Computed values

hydroxylated monoclinic HfO2(-111), with 2.3 terminal OH, 2.3 bridging OH and 2.3 H2O per nm², reaction O-H* + SiMe3(NMe2) → O-SiMe3* + HNMe2 (first ligand exchange), 1.31 nm² cell by rev-vdW-DF2//r²SCAN+rVV10 (remark: not checked against measurements; includes a rearrangement after desorption; the by-product is still bonded) => energy cost of releasing the product molecule from the surface into the gas phase -0.32 eV
α-cristobalite SiO₂(101) slab terminated by 4.9 single Si–OH groups per nm² of surface, etch step (*O)3Si(SH) + HF(g) + H2O(g) → (*O)2SiF(SH) + *OH + H2O(g) (HF breaking the Si-O back bond, with H2O as the proton's relay), 1.63 nm² cell by HSE06-D3(BJ)//r²SCAN+rVV10 with a CCSD(T) cluster correction (remark: not checked against measurements; a better way to the gas may need less) => energy required to desorb the volatile reaction product 0.49 eV
(2×1) phase of Cl-covered Si(001), reaction GeH4(g) + Cl* → GeH3* + HCl(g) (exchange with a surface group; the two bonds swap partners) at a surface Si atom, 2.36 nm² cell by ωB97M-V//r²SCAN+rVV10 (remark: not checked against measurements; includes a rearrangement after desorption) => E_des (product) -0.08 eV